Simulation summary

1. AlAsO4 in P21: r²SCAN E_hull 24 meV/atom, cohesion energy 5.12 eV atom⁻¹, calculated density 2.80 g/cm^3; vs lab value: AlAsO4 (alarsite, P3121): density = 3.32 g/cm³